DFT results

* hydroxylated α-Al2O3(0001), with 15.3 bridging OH per nm², band of the torsion of OH bonded to Hf (one mode per cell) at the reacting site before the step O-H* + O-Hf(OH)3* → (O)2Hf(OH)2* + H2O (earlier: HfCl4 binds at O-H and loses Cl as HCl, then H2O replaces the grafted group's Cl with OH, releasing HCl (three times)), 1.4 nm² cell: rev-vdW-DF2 (remark: such values missed their lab check in r2SCAN+rVV10; less sure, as it couples to atoms that were held) band position (harmonic approximation) 327 cm^-1
* α-cristobalite SiO2(101) with 4.9 single silanols per nm², band of the O-H stretch of weakly hydrogen-bonded OH bonded to Hf and Si (mixed with the O-H stretch of hydrogen-bonded OH bonded to Si; one mode per cell) at the reacting site after the step O-HfCl3* + HCOOH → O-HfCl2(O2CH)* + HCl (earlier: HfCl4 binds at O-H and loses Cl as HCl), 1.6 nm² cell: r2SCAN+rVV10 (remark: such values missed their lab check in r2SCAN+rVV10; the product may have lower forms) band position (harmonic approximation) 3613 cm^-1, harmonic vibrational frequency upon H-to-D isotopic substitution 2632 cm^-1
* hydroxyl-terminated monoclinic HfO₂(1̄11) with 2.3 terminal and 2.3 bridged OH per nm², band of the O-H stretch of hydrogen-bonded OH bonded to two Hf (3 modes per cell) at the reacting site before the step O-H* + TiCl4 → O-TiCl3* + HCl, cell area 1.3 nm²: DFT-PBEsol (remark: such values missed their lab check in r2SCAN+rVV10) intensity-weighted mean harmonic frequency 2681 cm^-1
* β-Si3N4(0001) with 6.0 OH and 6.0 NH per nm², band of the bend of NH bonded to two Si (mixed with the torsion of OH bonded to Si; the lower in wavenumber of 2 such; one mode per cell) at the reacting site before the step O-H* + SiMe3(NMe2) → O-SiMe3* + HNMe2, 1.5 nm² cell: r2SCAN+rVV10 (remark: such values missed their lab check in r2SCAN+rVV10) band position (harmonic approximation) 814 cm^-1, harmonic vibrational frequency upon H-to-D isotopic substitution 610 cm^-1
* bare Ru(0001), band of the rock of CH3 bonded to three Ru (mixed with the torsion of CH3 bonded to three Ru; the higher in wavenumber of 2 such; one mode per cell) at the reacting site after the step SiMe3* → SiMe2* + Me* (earlier: SiMe3(NMe2) dissociates at its bond to NMe2), 1.0 nm² cell: rev-vdW-DF2 (remark: such values missed their lab check in r2SCAN+rVV10; the product may have lower forms) band position (harmonic approximation) 475 cm^-1
* bare Cu(111), band of the bend of CH bonded to two C and Cu (mixed with the C-C stretch of CH bonded to two C and Cu; the 4th highest in wavenumber of 8 such; 2 modes per cell) at the reacting site after the step RuCp2 → Ru(C5H5)* + C5H5*, 0.9 nm² cell: DFT-PBEsol (remark: such values missed their lab check in r2SCAN+rVV10; the product may have lower forms) intensity-weighted mean harmonic frequency 963 cm^-1
* α-GaN, As substitutional on N paired with a Be substitutional on Ga, charge +1, Cs symmetry, local vibrational mode: the highest of 7: PBEsol at r2SCAN's lattice (remark: the structure may be metastable in r2SCAN; the structure changed as it relaxed; may lie within the host's longitudinal optical band) harmonic wavenumber ν̃ 765 cm^-1
* clean Mo(110), band of the bend of CH bonded to two C and two Mo (mixed with the C-C stretch of CH bonded to two C and two Mo; the highest in wavenumber of 5 such; one mode per cell) at the reacting site after the step C5H5* → C5H4* + H* (earlier: Cp is adsorbed alone), cell area 1.1 nm²: rev-vdW-DF2 (remark: such values missed their lab check in r2SCAN+rVV10; the product may have lower forms) band position (harmonic approximation) 1091 cm^-1